Simulation summary

LuNiSi (space group #62) was studied in r2SCAN, where its net magnetic moment equals 0.00 μB per atom.
Within r2SCAN+rVV10, Mg₃BiSb₅ (space group #160) is found to have a net magnetic moment of 0.00 μB per atom.
Within r2SCAN+rVV10, BaPtF₄ (space group #140) is found to have a net magnetic moment of 0.00 μB per atom.
Within r2SCAN+rVV10, tetragonal TlS (space group #140) is found to have a net magnetic moment of 0.00 μB per atom.
Within PBEsol, Sc₃HfN₄ (space group #221) is found to have a net magnetic moment of 0.00 μB per atom.
Within r2SCAN, Sr₂MgTeO₆ (space group #166) is found to have a net magnetic moment of 0.00 μB per atom.
HgTe (space group #154) was studied in r2SCAN+D4, where its net magnetic moment equals 0.00 μB per atom.
Li₄H (space group #166) was studied in r2SCAN, where its net magnetic moment equals 0.00 μB per atom.
Within r2SCAN+U, VF₂ (space group #136) is found to have a net magnetic moment of 0.00 μB per atom.
Within r2SCAN, Sc₆Sb₂SeBr₆ (space group #162) is found to have a net magnetic moment of 0.00 μB per atom.
LaCu₂O₄ (space group #12) was studied in r2SCAN+U, where its net magnetic moment equals 0.00 μB per atom.
Within r2SCAN, Ni₂CrMoO₈ (space group #38) is found to have a net magnetic moment of 0.00 μB per atom.
NaIn2N2 (space group R-3m) was studied in r2SCAN+rVV10, where its net magnetic moment equals 0.00 μB per atom.
CoNi₂ (space group #139) was studied in r2SCAN, where its net magnetic moment equals 1.09 μB per atom.
Ta₆Nb₂O₁₃F₁₁ (space group #12) was studied in PBEsol, where its net magnetic moment equals 0.00 μB per atom.
CuTcO₄ (space group #152) was studied in r2SCANh, where its net magnetic moment equals 0.00 μB per atom.